formula; space group; system; theory; remark; result
La3NPBi; P21/m, monoclinic; (010) surface plane, d_slab = 6.5 Å; r2SCAN; doubtful: the gap is so narrow that the bands may be crossed or inverted; calculated Eg (direct) 0.216 eV
In2SnTeO8; Cmmm, orthorhombic; (010) surface plane, d_slab = 10.5 Å; HSE06; -; calculated Eg (direct) 2.673 eV
Li2HfBr6; P-31m, trigonal; freestanding sheet, 2 ML; TM; -; calculated Eg (direct) 3.538 eV
wurtzite MgS; -; (11-20) surface plane, d_slab = 14.1 Å; TASK; -; calculated Eg (direct) 5.888 eV
Ag2AuGaF6; C2/m, monoclinic; (010) surface plane, d_slab = 12.8 Å; r²SCAN+D3(BJ)-ATM; -; calculated Eg (direct) 2.014 eV
CuSiAsS; R3m, rhombohedral; -; HISS; -; "calculated Eg (direct) 1.739 eV; hole effective mass (harmonic mean over directions) 0.383 mₑ"
Cd3SSeTe; P63mc, hexagonal; (10-10) surface plane, d_slab = 11.3 Å; HSE06; -; calculated Eg (direct) 1.603 eV
Ag2GeS2Te; Imm2, orthorhombic; (010) surface plane, d_slab = 5.9 Å; PBEsol+D3(BJ); -; calculated Eg (direct) 0.331 eV
KBaSb; P63/mmc; -; PBEsol; -; calculated Eg (direct) 0.449 eV
TlCdBr3; Pnma, orthorhombic; (001) surface plane, d_slab = 22.8 Å; HISS; -; calculated Eg (direct) 4.275 eV
Nb2Rh2InSb; I-42d, tetragonal; -; MGGAC; -; calculated Eg (direct) 0.473 eV
HfSnS4; Pmc21, orthorhombic; freestanding sheet, 3 ML; HSE06+D3; -; calculated Eg (direct) 1.940 eV